DFT results

LiRaP in No. 129
functional: r²SCAN+rVV10
formation energy: -1.00 eV per atom

HfBBr in No. 164
functional: r²SCAN+rVV10
formation energy: -1.18 eV per atom

hexagonal antiperovskite Ba3SbN
functional: r²SCAN+rVV10
formation energy: -1.13 eV per atom

LiMg2N in No. 194
functional: PBE
formation energy: -0.38 eV per atom

Li4Cu2SbAs in No. 115
functional: r²SCAN
formation energy: -0.50 eV per atom

BeAs2O6 in No. 5
functional: r²SCAN
formation energy: -1.64 eV per atom

SbAsO4 in P21/m
functional: HSE06
formation energy: -1.28 eV per atom

Hg3Se2F2 in No. 199
functional: r²SCAN
formation energy: -0.90 eV per atom

LaPSeS3 in No. 58
functional: r²SCAN+rVV10
formation energy: -1.24 eV per atom

RbMoO3F in No. 8
functional: LDA
formation energy: -2.51 eV per atom

VCrH3 in No. 129
functional: r²SCAN
formation energy: -0.15 eV per atom

Li2BaP2 in No. 139
functional: r²SCAN+rVV10
formation energy: -1.01 eV per atom

Ba2Mg2SiAs4 in No. 72
functional: r²SCAN
formation energy: -0.95 eV per atom

CaMg2GaN3 in No. 160
functional: r²SCAN
formation energy: -0.82 eV per atom

CuBO2 in No. 122
functional: r²SCAN
formation energy: -1.60 eV per atom

Hf2N2Te in P-3m1
functional: r²SCAN
formation energy: -1.63 eV per atom